Computed values

Ga(010) on Sr-ended SrVO3(001) (cubic perovskite structure) by r2SCAN+rVV10 => metal–substrate distance 3.13 Å
ML GeSe on a Rh(100) electrode by r2SCAN+rVV10 (remark: the sheet didn't stay whole) => interlayer spacing at the contact 1.728 Å
Tl(0001) on BaO-ended BaZrO3(001) (cubic perovskite structure) by r2SCAN+rVV10 => metal–substrate distance 3.01 Å
Cd(0001) on LiCl(001) (rock salt structure) by r2SCAN+rVV10 => metal–substrate distance 3.45 Å
AgMg(110)/LiCl(001) (rock salt type) stack by r2SCAN+rVV10 => metal–substrate distance 3.19 Å
Bi(0001)/BaF2(110) (fluorite type) stack by r2SCAN+rVV10 => metal–substrate distance 3.16 Å
Tl(0001) on YF3(010) (β-YF3 structure) by r2SCAN+rVV10 => metal–substrate distance 2.81 Å
Sb(0001)/BiOCl(001) (matlockite type) stack by r2SCAN+rVV10 => metal–substrate distance 2.94 Å
MoS2/MoO3 bilayer by r2SCAN+rVV10 (remark: unreliable, as it has next to no gap) => d_int 2.916 Å, interface dipole -0.745 eV